| Compound | System | Method | Remark | q(E$_F$ = E$_{VBM}$), 4H-SiC [e] | Thermodynamically stable charge state with the Fermi level at the 4H-SiC CBM [e] |
|---|---|---|---|---|---|
| interstitial C near the interface of SiO2 on the polar faces of 4H-SiC | 2.2 Å into the amorphous SiO2 from interface 2, the C face, (000-1), of 4H-SiC against SiO2, bonded to 2 O + 1 Si at charge +2, bonded to 1 O + 2 Si at charge -2 | r2SCAN | one site in one model; shallow levels aren't counted; includes a wider rearrangement of the stack | 2 | -1 |